First-principles data

When the reaction Si2H6(g) + Cl* → SiH3* + SiH3Cl(g) (exchange with a surface group; the two bonds swap partners) at a surface Si atom on Cl-covered Si(001)-2×1 (periodic surface cell, 2.36 nm²) is calculated with transition-state theory on r²SCAN+rVV10 (remark: not checked against measurements), the base-10 logarithm of the per-site rate (s⁻¹, per free site) of barrier crossing from the gas at 1 Torr and 400 °C is -15.1, the base-10 logarithm of the per-site rate (s⁻¹, per free site) of barrier crossing from the gas at 1 Torr and 600 °C is -11.3, the base-10 logarithm of the per-site rate (s⁻¹, per free site) of barrier crossing from the gas at 1 Torr and 800 °C is -8.8, the base-10 logarithm of the per-site rate (s⁻¹, per free site) of barrier crossing from the gas at 1 Torr and 1000 °C is -7.1 and the log10 of the rate coefficient in s⁻¹ for crossing the barrier out of the adsorbed state at 400 °C is -6.7.
We ran LAK on r²SCAN geometries on an O atom (bonded to 3 In and 1 Ga; 3.24 Å from the defect) at an O vacancy (charge 0; the missing O was bonded to 3 In and 1 Zn; nearest metals Zn at 1.6 Å, In at 1.6 Å, In at 2.3 Å, In at 2.5 Å and Ga at 3.6 Å) in am-InGaZnO4 (remark: such values missed their lab check; a learned potential made the glass) and found that its C_Q(¹⁷O) is 1.74 MHz.
We ran ωB97M-V//r²SCAN+rVV10 on the reaction ethanedithiol → C2H5S2* + H* (by S-H scission, opening one of the surface's Si-O bonds; ethanedithiol = 1,2-ethanedithiol) on amorphous SiO2 with 4.1×10¹⁴ OH/cm² (simulation cell cross-section 1.45 nm²) (remark: not checked against measurements; one patch of a glass that a learned potential made; the slab has a lower form) and found that its final-state energy with products adsorbed, relative to reactants at infinite separation is -0.50 eV.
When gaseous ZrCp2Cl2⁺ (doublet, cation of: dichlorobis(cyclopentadienyl)zirconium) is calculated with ωB97X-D3(BJ), the Hirshfeld charge of the zirconium atom is 0.49 e, the least positive Hirshfeld charge on one cyclopentadienyl ligand is 0.35 e, the most positive Hirshfeld charge on one cyclopentadienyl ligand is 0.47 e, the partial charge per Cl atom (Hirshfeld) is -0.16 e, the unpaired spin population on zirconium from Hirshfeld analysis is 0.01 and the lowest Hirshfeld spin population on one cyclopentadienyl ligand is 0.32.
We ran vdW-DF2 on (2,4-dimethylpentadienyl)(ethylcyclopentadienyl)ruthenium adsorbed on bare Mo(110) (adsorbed as the whole molecule, 0.89 per square nanometre) (remark: the same calculation in r2SCAN+rVV10 missed its lab check; partly dissociated, with a bond stretched by over 18%) and found that its adsorption energy (negative if bound) is -0.85 eV.
When hydroxylated wurtzite ZnO(0001) with 5.6 bridging OH per nm², after adsorbing 7.4 HCl per nm² (1.08 nm^2 surface supercell) is calculated with RPBE//r²SCAN+rVV10 (remark: a rebuilt layer, which a real surface needn't reach; the polar slab has an unscreened field), the shift of the vacuum level from the unmodified surface, relative to the potential deep in the slab is 2.48 eV.
When an In atom (with a share of the trapped electrons; neighbours O at 2.17, 2.19, 2.20 and 2.42 Å; nearest metal Ga at 3.16 Å; 1.92 Å from the defect) at an O vacancy (charge 0; the missing O was bonded to 1 In, 1 Ga and 1 Zn; nearest metals In at 1.9 Å, Zn at 2.0 Å, Ga at 2.0 Å, Zn at 3.2 Å and Zn at 3.3 Å) in amorphous 1:1:4 indium-gallium-zinc oxide is calculated with DFT-r2SCAN (remark: a learned potential made the glass; it may ionize in a larger cell), the gain ΔNs in sphere-integrated s-state occupation, referenced to the same atom in the defect-free system is 0.17.
We ran r²SCAN with semicore states on an O atom (bonded to 3 Ga at 1.83 to 2.01 Å) in non-crystalline In-Ga oxide of metal composition In:Ga = 1:2 (pristine, quenched model 2) (remark: such values missed their lab check; a learned potential made the glass) and found that its C_Q(¹⁷O) is 5.09 MHz.
We ran scalar-relativistic ωB97M-V on an isolated neutral N–Pt atom pair (zero of energy at infinitely separated atoms, lowest electronic state obtained) (remark: not checked against measurements; lacks spin-orbit coupling, which matters here) and found that its interaction potential at an internuclear distance of 0.8 Å is 141.3 eV, its interaction potential at an internuclear distance of 0.9 Å is 79.50 eV, its interaction potential at an internuclear distance of 1 Å is 44.19 eV, its interaction potential at an internuclear distance of 1.1 Å is 23.41 eV, its interaction potential at an internuclear distance of 1.2 Å is 11.03 eV and its interaction potential at an internuclear distance of 1.3 Å is 3.763 eV.
We ran r²SCAN+rVV10 on the reaction SiH4(g) → SiH3* + H* (dissociative adsorption) at two neighbouring atoms of a step's edge (bare Si and bare Si) on otherwise hydrogen-covered (000-1) face of 4H-SiC with bilayer steps (periodic surface cell, 2.62 nm²) (remark: a structure isn't fully relaxed; its electronic state is in doubt) and found that its zero-point energy correction to the activation energy from the adsorbed state is -0.02 eV, its ZPE correction to the apparent activation barrier, measured from the separated reactants is 0.01 eV, its zero-point vibrational energy (ZPVE) correction to the adsorption energy of the reactant before it reacts is 0.04 eV and its ZPE correction to the reaction energy, separated reactants → product is 0.10 eV.
We ran RPBE on an adsorbed Co monomer on C-modified Ru(0001) (¼ ML C) (remark: not checked against measurements; the added element's arrangement is assumed) and found that its adatom migration barrier for hopping in the most favourable direction is 0.634 eV.
We ran rev-vdW-DF2//r²SCAN+rVV10 on ZrCl4 on hydroxylated β-phase Ga2O3(010), 5.8 terminal and 5.8 bridging OH per nm² (coverage 0.73 per nm², reacted: split into ZrCl3 (on Ga and O) and Cl (on Ga), 1 Zr-Cl bond opened) (remark: not checked against measurements; other products may be lower) and found that its reactive adsorption energy E_ads vs. gas-phase adsorbate (more negative = stronger binding) is -2.08 eV.
We ran DFT-r2SCAN on an Os-for-Hf substitution in m-HfO2 (lowest-energy configuration for each charge state) (remark: the supercell may bias an open shell's anisotropy; not checked against measurements) and found that its strain derivative of the formation energy in charge state 0 under tensile biaxial strain in the (001) plane is 83 meV/% and its formation energy change per unit tensile strain under [100] uniaxial stress, defect charge 0 is 2 meV/%.
We ran harmonic transition-state theory on rev-vdW-DF2 on the decomposition of adsorbed SiI2OCH(CH2N(CH3)2)(CH3) to adsorbed SiIOCH(CH2N(CH3)2)(CH3) and an adsorbed iodine atom on the silicon-terminated (111) surface of NiSi2 (remark: this method missed its lab check on barriers) and found that its 200 °C forward rate constant, log10(k/s⁻¹) is 7.0, its 300 °C forward rate constant, log10(k/s⁻¹) is 8.0, its 400 °C forward rate constant, log10(k/s⁻¹) is 8.7 and its log10 kb (s⁻¹ per site, unit coverages) at 300 °C is 7.9.
When ABC-type thermal ALD of Ir on Ir(111) (A = Ir(acac)3, B = NH3, C = H2) (doses: 10 Pa for 2 s then 100 Pa for 10 s then 100 Pa for 10 s, with 5 s purges, acac: acetylacetonate) is calculated with a mean-field microkinetic model on rev-vdW-DF2 (worse than guessing on published processes) (remark: this model missed its lab check; the model has no sink for the precursor's carbon, so any that stays limits growth; the precursor may go on decomposing, so the real window may end far lower; the film may be impure), the ALD window start temperature (temperature scan 50 to 400 °C) is 300 °C.
We ran DFT-HSE06 on interstitial H in amorphous In-Zn oxide (In:Zn = 1:2) (156-atom sample no. 7, Fermi level at the conduction band minimum, against ½H2) (remark: a learned potential made the glass; the activation energy is too high, to judge by measurements; a lower path may be missing) and found that its E_f + Em (lowest formation energy, long-range migration barrier), q = +1 is 0.06 eV.
We ran harmonic transition-state theory on rev-vdW-DF2 on the reaction Al(EtCp)I2* → AlI2* + (EtCp)* on Al/Co-terminated CoAl(110) (remark: this method missed its lab check on barriers; a bond is so stretched that an adsorbate may be little more than its pieces; the program warned about an electronic state; the barrier may be far too high, as the path may not begin at the reactant's lowest pose) and found that its 200 °C forward rate constant, log10(k/s⁻¹) is -0.4, its 300 °C forward rate constant, log10(k/s⁻¹) is 2.1, its 400 °C forward rate constant, log10(k/s⁻¹) is 3.9 and its log10 kb (s⁻¹ per site, unit coverages) at 300 °C is 2.5.
We ran ωB97M-V/SMD//B3LYP-D4 on the aqueous cleavage of the Si-Ge bond of Si(GeH3)(OH)2-GeH3 (a cluster model of SiGe) by NH2O⁻ (3 further explicit waters, etchant at 1 mol/L, associative path) (remark: this method missed its lab check) and found that its Eel(reactant complex) − Eel(separated reactants) is -95.8 kJ mol⁻¹, its electronic energy of the first transition state (Si–O bond formation with hydrogen transfer) with respect to the isolated reactants is -61.0 kJ mol⁻¹, its electronic energy of formation of the first intermediate (adduct) from the isolated reactants is -87.2 kJ mol⁻¹, its electronic energy of the second transition state (Si–Ge bond breaking) with respect to the isolated reactants is -79.8 kJ mol⁻¹, its electronic energy change from the isolated reactants to the second intermediate (bond cleaved, center bearing a new group) is -106.2 kJ mol⁻¹ and its electronic energy of the hydrogen-transfer transition state (TS3) referenced to the infinitely separated reactants is -83.7 kJ mol⁻¹.
When the gas-phase reaction MnCp(CO)2(NCMe) → MnCp(CO)2 + MeCN (NCMe: acetonitrile) is calculated with a collision-limit estimate on CCSD(T)//PBE0-D3(BJ) (remark: not checked against measurements; a ground state's spin is unsure), the upper-bound log10 k(p→∞) at 200 °C, with k in s⁻¹ is 3.4, the upper-bound log10 k(p→∞) at 300 °C, with k in s⁻¹ is 6.1 and the upper-bound log10 k(p→∞) at 400 °C, with k in s⁻¹ is 8.0.
We ran r²SCAN-D4//ωB97X-D3(BJ) on the gas-phase dissociative ionization e⁻ + GeHF2Cl → GeHFCl + F⁺ + 2 e⁻ (remark: not checked against measurements) and found that its thermodynamic threshold (T = 0 K) is 22.81 eV.
We ran LAK on r²SCAN geometries on an O vacancy (charge +1; the missing O was bonded to 1 In and 3 Ga; nearest metals Ga at 1.6 Å, Ga at 1.8 Å, Ga at 2.3 Å, In at 2.4 Å and Ga at 3.2 Å) in amorphous In-Ga-Zn oxide (In:Ga:Zn = 1:3:2) (remark: not checked against measurements; a learned potential made the glass; this form is never the stable one in HSE06) and found that its root-mean-square width of the entire electron spin resonance spectrum arising from indium, gallium and hydrogen hyperfine interactions is 35.5 mT, its second-moment width √M2 of the full In, Ga and H ESR hyperfine envelope omitting the nucleus with the largest share of M2 is 23.7 mT and its fractional spin participation ratio in a supercell of approximately 170 atoms is 0.055.
We ran PBE0-D3(BJ)//ωB97X-D3(BJ) on the gas-phase dissociative ionization e⁻ + SiMe3Cl → SiMe2Cl⁺ + CH3 + 2 e⁻ (remark: not checked against measurements) and found that its thermodynamic threshold (T = 0 K) is 10.57 eV.
When an O atom (bonded to 3 In and 1 Zn; 3.06 Å from the defect) at interstitial H (charge -1; as H on metal; nearest metals In at 1.7 Å, In at 2.2 Å, Zn at 2.3 Å, Zn at 3.4 Å and In at 3.5 Å) in amorphous 10:1:1 indium-gallium-zinc oxide is calculated with LAK on r²SCAN geometries (remark: such values missed their lab check; a learned potential made the glass; usually not the lowest form at this charge; includes a lasting rearrangement of the glass), the C_Q(¹⁷O) is 3.59 MHz.
We ran HSE06 on r²SCAN+rVV10 geometries on a free-standing (101) slab of polar orthorhombic (Pca21) ZrO2 with 8 cation layers (polar axis c, with 1 × (O²⁻ added on the positive face and O²⁻ taken off on the negative face) per 37 Å² cell) (remark: not checked against measurements; the k-mesh can miss a band edge) and found that its surface ionization energy at the positive end of the polarization is 7.16 eV, its ionisation energy I of the surface with negative bound charge is 5.83 eV, its P+ surface electron affinity is 2.73 eV, its electron affinity E_vac − EC on the side with negative bound polarization charge is 1.39 eV and its theoretical energy band gap (counting any surface states) is 4.43 eV.